First-principles data

| formula | space group | case | functional | remark | result |
|---|---|---|---|---|---|
| interstitial H near the interfaces of HfO2 on an interfacial SiO2 layer on Si(001) | - | 1.4 Å into the amorphous SiO2 from interface 1, the upper (001) face of Si against SiO2, bonded to 2 Si at charge +1, bonded to 1 Si at charge -1, Fermi level at the VBM of Si, against H2 molecules | DFT (r2SCAN) | one site in one model; its rebonding leaves an atom further out short of a bond; not checked against measurements | formation energy (q = 0) 1.02 eV; formation energy (q = -1) 1.66 eV |
| F-terminated m-ZrO2(-111) (18.0 F nm⁻²) | - | ligand transfer F* + TiCl4 → Cl* + TiFCl3, which hands Cl to a top Zr atom (originally bonded to 5 F and 3 O; already with 1 Cl in place of as many F), 1.33 nm² cell | r2SCAN+rVV10 | not checked against measurements; the starting surface has a lower form; the surface is metastable, as it has a lower form | E_ads before reaction (negative = bound) -0.50 eV; final-state energy before desorption, relative to the separated reactants -0.31 eV |
| SiO2/GaN structure with polar interfaces | - | O atom (bonded to 2 Si at 1.60 to 1.62 Å with an angle of 153°; 3.3 Å from the defect's centre; 3.0 Å into the amorphous SiO2 from the interface at the Ga face (0001) of GaN) at a Ga dangling bond (backed by three N) with added F (charge 0; at the interface at the Ga face (0001) of GaN) in a stack | HSE06 ΔSCF | atoms' shifts narrowly missed their lab check; one small model of the interface | ΔE_B(O 1s) referenced to the average line position inside the a-SiO2 layer without the defect -0.39 eV |
| CdTe | F-43m, #216 | substitutional Al on the Cd site at the Cd-core 30° Shockley partial, Burgers vector 1/6⟨112⟩, line along ⟨110⟩, glide plane (111), core structure: glide set, unreconstructed, one defect per 18.5 Å of line | HSE06 on r2SCAN geometries | not checked against measurements; includes the potential of a charged line, which depends on the cell | (+1/-1) transition level above the bulk valence band maximum for the defect at the dislocation core 1.00 eV |
| an O vacancy near the interface of Al2O3 on cation-terminated In0.5Ga0.5As(001) | - | 0.0 Å into the amorphous Al2O3 from interface 2, the lower cation-terminated (001) face of In0.5Ga0.5As against Al2O3, total charge +1, reaction: H in the O vacancy → the vacancy + H on a nearby anion | HISS | one path at one site in one model; the products have a lower arrangement; not checked against measurements | barrier height for the reverse reaction 0.92 eV; ΔE_rxn 1.12 eV |
| Si(001)-(2×1):H with non-rebonded SB steps | - | reaction SnH4(g) + H* → SnH3* + H2(g) (exchange with a surface group; the molecule's Sn atom gives one of its own H atoms to the leaving group, and takes the surface's) at a surface Si atom at a step's edge, 4.73 nm² cell | transition-state theory on HSE06-D3(BJ)//r2SCAN+rVV10 | not checked against measurements | log10 k (s⁻¹) for barrier crossing from the adsorbed state, 800 °C 3.9 |
| α-cristobalite SiO2(101) surface with 4.9 single silanol groups per nm² | - | band of the Si-O stretch of OH bonded to Si (2 modes per cell) at the reacting site before the step O-Ru(C5H5)* + H2O → O-Ru(OH)* + CpH (earlier: RuCp2 binds at O-H and loses Cp as CpH), 1.6 nm² cell | rev-vdW-DF2 | not checked against measurements | IR intensity per cell with the field normal to the surface 110 km/mol |
| β-Ga2O3 | C2/m, #12 | vacancy on the oxygen sublattice next to sulfur incorporated on the oxygen sublattice, on the O site with 3 Ga neighbours at a mean 1.91 Å and the O site with 3 Ga neighbours at a mean 1.91 Å, net spin 0 μB at charge +2 and 1 μB at charge +1, in a metastable form at charge +2 | hybrid DFT (HSE06) | one charge is never the lowest (negative U); one vibration describes it poorly; from an extrapolated curve; such values missed their lab check | Huang–Rhys factor for lattice relaxation after the charge-state change +2 → +1, evaluated in charge state +1 77 |
| anatase TiO2 | - | nitrogen incorporated on the oxygen sublattice next to aluminum incorporated on the titanium sublattice, charge +1, spin 1/2, about Cs symmetry, nucleus: Ti with 6 O at 1.82 to 2.16 Å, 3.13 Å from the atom with the most spin | DD-PBE0 on HSE06 geometries | - | A_iso(⁴⁷Ti) 1.13 MHz; dipolar hyperfine constant T for ⁴⁷Ti (A∥ = a_iso + 2T) 0.13 MHz; nuclear quadrupole coupling constant C_Q of ⁴⁷Ti 28.9 MHz; Voronoi spin population of the atom 0.002 electrons |
| AlAs:Te (F-43m, N_Te = 6.8×10²⁰ cm⁻³, 3.12% of As sites) | - | periodic array of neutral dopants, at the undoped r2SCAN lattice, no spin-orbit coupling | LAK on r2SCAN geometries | the same calculation in HSE06 missed its lab check | electron optical mass (pristine host, rigid-band model, same carrier concentration) 0.432 m_0; unscreened plasma frequency ħω_p (rigid-band model of the undoped host, same electron density) 1.48 eV |
| hexagonal La2O3 | P-3m1 | Hf on La's site next to Hf on La's site, in its lowest form at each charge | hybrid DFT (HSE06) | depends on the cell's size; not checked against measurements | defect relaxation volume in charge state +2 at E_F = E_VBM -4.1 Å^3; relaxation volume for q = +2, E_F at the CBM -2.4 Å^3; dE_f/dε_∥ ((001) biaxial strain, tension positive, charge state +2, E_F = E_VBM) 264 meV/%; strain derivative of the defect formation energy for uniaxial stress along [100] (tensile strain positive), charge state +2, E_F at the VBM, minimum over defect orientations 33 meV/%; strain coefficient of the formation energy (tension positive) for uniaxial loading along [100] with free lateral relaxation, most positive over orientations, charge +2, Fermi level at E_V 58 meV/% |
| HfSiO4 | I41/amd | B on Si's site next to N on O's site, charge -1, spin 1/2, about Cs symmetry, nucleus: Hf with 7 O at 2.12 to 2.30 Å and 1 N at 2.18 Å, 2.18 Å from the atom with the most spin | r2SCAN on HSE06 geometries | the isotropic part lacks core polarization | ¹⁷⁷Hf Fermi contact hyperfine interaction -29.2 MHz; ¹⁷⁷Hf anisotropic hyperfine parameter b (A∥ = a + 2b) 1.27 MHz |
| ScAl3 | Pm-3m, #221 | unsupported (111) film with a thickness of 3.07 nm, made, 13 atomic layers, with 3.5 F atoms/nm² adsorbed in an ordered layer on the top face | PBEsol on rescaled r2SCAN geometries | not checked against measurements | energy of adsorption per fluorine atom from 1/2 F2, negative when bound, neglecting zero-point vibrations -4.36 eV |
| clean Au(100) surface after uptake of 17.8 Cl atoms/nm² | - | reaction HCl(g) → Cl(surface) + 1/2 H2(g), 1.34 nm² cell | r2SCAN+rVV10 | this method missed its lab check; a lower structure may exist; a rebuilt layer, which a real surface needn't reach | ΔE_r averaged over coverage from 0 to this value 0.14 eV |
| the reaction SiH3CH3* → CH3* + SiH3* on Si-terminated CoSi2(111) precovered with 5.4 Co per nm² | - | 1.12 nm² cell | harmonic transition-state theory on RPBE//rev-vdW-DF2 | an adsorbed state may be short-lived; it may split as it lands; only an estimate, as no saddle converged | decadic logarithm of the forward rate coefficient in s⁻¹ at 200 °C 3.1; decadic logarithm of the forward rate coefficient in s⁻¹ at 300 °C 4.6; decadic logarithm of the forward rate coefficient in s⁻¹ at 400 °C 5.6 |
| C | Fd-3m | Ge on C's site next to interstitial H, net spin 0 μB at charge +1 and 1 μB at charge 0 | hybrid DFT (HSE06) | it has rearranged away from the named sites; the pair isn't bound at some charges | transition level ε(+/0) measured from the VBM 1.43 eV; transition level ε(+/0) measured down from the CBM 3.87 eV |
| adsorbate-free InP(110) | - | etch step *PH + HCl(g) → Cl (on 1 In) + *PH-H (HCl splitting its H-Cl bond; once the site has reacted with 1 HCl), 1.47 nm² cell | transition-state theory on HSE06-D3(BJ)//r2SCAN+rVV10 | not checked against measurements; a barrierless path may exist | log10(r/s⁻¹) for barrier crossing per vacant site from the gas at 1 Torr and 250 °C 2.8; log10(r/s⁻¹) for barrier crossing per vacant site from the gas at 1 Torr and 600 °C 3.0; log₁₀ of the surface reaction rate constant k (s⁻¹) from the adsorbed state at 25 °C -1.8; log₁₀ of the surface reaction rate constant k (s⁻¹) from the adsorbed state at 250 °C 4.6; log₁₀ of the surface reaction rate constant k (s⁻¹) from the adsorbed state at 600 °C 8.1 |
| amorphous In-Ga-Zn oxide (In:Ga:Zn = 1:3:6) | - | O atom (neighbours Ga at 1.83 Å (which has 4 O), Zn at 1.98 Å (4 O), Zn at 2.02 Å (4 O), Zn at 2.27 Å (4 O); 2.4 Å from the defect) at interstitial H (charge -1; as H on metal; nearest metals Zn at 1.7 Å, Zn at 1.8 Å, Zn at 1.9 Å, Zn at 2.4 Å and Ga at 3.1 Å) | DFT (r2SCAN) | not checked against measurements; a learned potential made the glass; usually not the lowest form at this charge; includes a lasting rearrangement of the glass; without the cell's charged background, about 0.2 eV higher per unit of positive charge; with the core hole its sign may differ | O 1s binding energy shift in the initial-state approximation, relative to the O mean in the pristine film -0.11 eV; initial-state oxygen 1s core-electron binding energy minus that of the same atom without the defect -0.57 eV |
| polar Pca2_1 Hf0.5Zr0.5O2(001) slab between the (110) faces of two molybdenum electrodes shorted together | - | 8 cation planes thick, ordered alloy, bcc Mo strained to fit the film, abrupt single-domain model, polarization counted from cubic fluorite, with Mo in place of all the outermost cations and 1 O added for each outermost cation at its top interface, polarized away from the top interface | PBEsol with a finer k-mesh on r2SCAN+rVV10 geometries | the same calculation in HSE06 missed its lab check; sensitive to spin; the film became distorted at an interface | conduction-band offset from the electrode Fermi level (P away from the interface) 2.35 eV; n-type Schottky barrier with polarisation pointing towards the interface 1.19 eV; E_F − E_V at the interface that the polarisation points away from 1.71 eV; p-type Schottky barrier with polarisation pointing towards the interface 2.86 eV |
| o-HfO2 | Pca2_1, #29 | strontium incorporated on the hafnium sublattice next to fluorine incorporated on the oxygen sublattice, charge 0, spin 1/2, on the O site with 3 Hf at a mean 2.10 Å, about C1 symmetry, nucleus: Hf with 7 O at 2.03 to 2.27 Å, 3.99 Å from the atom with the most spin | r2SCAN on HSE06 geometries | this charge is never the stable one; the electron may be partly the host's own; the isotropic part lacks core polarization | ¹⁷⁷Hf Fermi contact hyperfine interaction 15.9 MHz; ¹⁷⁷Hf anisotropic hyperfine parameter b (A∥ = a + 2b) 5.02 MHz |
| amorphous Ga-Zn oxide (Ga:Zn = 5:1) | - | O atom (bonded to 3 Ga; to 2 Ga and 1 Zn without the defect; 2.49 Å from the defect) at an O vacancy holding one H (charge +1; as H on metal; the missing O was bonded to 3 Ga; nearest metals Ga at 1.7 Å, Ga at 2.7 Å, Ga at 2.8 Å, Ga at 3.1 Å and Ga at 3.4 Å) | DFT (r2SCAN) | not checked against measurements; a learned potential made the glass; without the cell's charged background, about 0.2 eV higher per unit of positive charge; with the core hole its sign may differ | O 1s binding energy shift in the initial-state approximation, relative to the O mean in the pristine film 0.03 eV; initial-state oxygen 1s core-electron binding energy minus that of the same atom without the defect 0.12 eV |
| exchange reaction NbF5(g) + In(CH3)3(g) → Nb(CH3)F4(g) + In(CH3)2F(g) | - | - | ωB97X-D3(BJ) | - | bond length r(Nb–F) (reactant 1, reacting bond) 1.87 angstrom; Mayer bond index for the Nb-F bond that reacts in the first reactant 0.93; Hirshfeld charge of Nb in the first reactant 1.16 e; length of the reacting In–C bond in the second reactant 2.15 angstrom; MBO of the reacting In–C bond in reactant 2 1.03; Hirshfeld charge on In in the second reactant 0.60 e |
| Si-site vacancy in the interface region of SiO2 on a 4H-SiC(11-20) substrate | - | 3.8 Å into the 4H-SiC from interface 1, at a site bonded to 4 C | HISS | one site in one model; shallow levels aren't counted; the defect moves or rebonds away from this site | most stable defect charge state at the valence-band edge of 4H-SiC 2 e; q(E_F = E_C), 4H-SiC -3 e |
| MgZnO2 (Pmc21) with Sb on 3.12% of the Mg sites (6.6×10²⁰ cm⁻³) | - | ordered alloy, periodic array of neutral dopants, at the undoped r2SCAN lattice | DFT (r2SCAN) | not checked against measurements | spin-orbit-induced change in the band-filling energy E_F − E_c of the undoped host at equivalent rigid-band electron doping 0.000 eV |
| antipolar o-Hf0.5Zr0.5O2 (Pbca) with 6.25% of cation sites occupied by La and 6.25% by P | - | stress-free, one quasi-random Hf14Zr14La2P2O64 cell | DFT-PBEsol | not checked against measurements | computed band gap (counting any defect levels) 3.50 eV |
| sapphire (Al2O3) | - | carbon incorporated on the oxygen sublattice next to carbon incorporated on the oxygen sublattice, charge -1, spin 1/2, about C1 symmetry, nucleus: Al with 5 O at 1.87 to 2.05 Å and 1 C at 1.92 Å, 2.76 Å from the atom with the most spin | hybrid DFT (HSE06) | the isotropic part lacks core polarization | smallest-magnitude principal value of the ²⁷Al hyperfine tensor 164 MHz; intermediate-magnitude principal value of the ²⁷Al hyperfine tensor 165 MHz; ²⁷Al principal hyperfine constant A_ii (largest in magnitude) 192 MHz |
| zinc-blende SiGe | - | silver incorporated on the silicon sublattice, an ordered alloy, charge -1, spin 1, about C3v symmetry, nucleus: Si with 4 Ge at 2.39 to 2.41 Å, 3.9 Å from the atom with the most spin, mean of 6 alike | hybrid DFT (HSE06) | the ground state is unsure | Voronoi spin population of the atom 0.040 electrons; N_s↑ − N_s↓ in the atom's PAW sphere 0.001 electrons; integrated p spin density inside the atomic PAW sphere 0.010 electrons; integrated d spin density inside the atomic PAW sphere 0.003 electrons |
| a 3-atom Ru cluster on Ge(100)-(2×1), with one H on each dimer atom | - | lowest form found, including any reaction with the surface | DFT-PBEsol | the same calculation in r2SCAN+rVV10 missed its lab check; it reacts with the surface, and a lower structure may well be missing | energy per atom to break the cluster up completely into isolated adatoms on the surface 0.37 eV |
| ZnO:Mo (P6₃mc) with [Mo] = 5.9×10²⁰ cm⁻³ (1.39% of Zn sites) | - | periodic array of neutral dopants, at the undoped r2SCAN lattice, site symmetry 3m, no spin-orbit coupling | DFT (r2SCAN) | not checked against measurements | Fermi velocity relative to that of the undoped band, corrected for supercell zone folding 0.98; spectral weight of the unfolded band at the Fermi surface 97 %; contribution of molybdenum orbitals to the band on the Fermi surface (FS) 0.8 %; host band weight on the substitution site before doping (at the Fermi surface) 0.6 % |
| reaction TiI* → Ti* + I* on Al-terminated Al3Ti(110) precovered with 5.7 Al(CH3) per nm² | - | 1.4 nm² cell | r2SCAN+rVV10//rev-vdW-DF2 | this method puts whole depositions too far uphill; the layer rearranges into a lower form than its reference; the layer has a lower arrangement that the search missed; the search may have missed a lower arrangement of the layer | energy change of the surface reaction, each species adsorbed on its own 0.21 eV |
| the reaction AlH(acac)* → Al(acac)* + H* on Al/Cu-terminated η2-CuAl(001) (axes b < c < a) | - | acac: acetylacetonate | optB88-vdW//rev-vdW-DF2 | the same calculation in rev-vdW-DF2 missed its lab check | activation barrier relative to the adsorbed reactant 1.22 eV |
| N at a subsurface interstitial site of Mo(100) | - | the most weakly bound atom of an adsorbed layer of 5.0 N atoms/nm² (4 per cell), with the others left on the surface, most stable site 2.15 to 4.3 Å deep | RPBE on rescaled rev-vdW-DF2 geometries | the same calculation in rev-vdW-DF2 missed its lab check on pure metals | relative energy vs. surface N 2.01 eV |